- AlN, N<sub>i</sub>–N<sub>i</sub>, charge -2, atom: Al with 5 N at 1.77 to 2.15 Å, 1.8 Å from the defect: r2SCAN meta-GGA net Bader charge on Al in the ground state 2.41 e, shift in the QTAIM atomic charge of Al from its value in the defect-free crystal 0.01 e
- am-Al<sub>2</sub>O<sub>3</sub> with a surface OH concentration of 7.2 per nm², surface Al atom (bonded to 5 O, and to Cl of the adsorbate; 1.9 Å below the adsorbate-free surface's top heavy atom) beside intact adsorbed InCl3, at a coverage of 0.90/nm²: r²SCAN on r²SCAN+rVV10 geometries (remark: one small patch, and a learned potential made the glass; the surface is metastable, as it has a lower form; a bond of the surface opens) Al Bader charge (ground state) 2.51 e, Bader charge on Al in the core-hole state, including the charge of the hole 2.89 e
- bare NiAl(110), surface Al atom (bonded to 6 Ni and 3 Al, and to Cl and P of the adsorbate; level with the adsorbate-free surface's top heavy atom) beside reacted PCl3 (split into P (on Al and Ni) and 3 × Cl (on Al and Ni)), coverage 1.08 per nm²: r²SCAN on r²SCAN+rVV10 geometries (remark: other products may be lower) Al Bader charge (ground state) 1.92 e, Bader charge on Al in the core-hole state, including the charge of the hole 0.48 e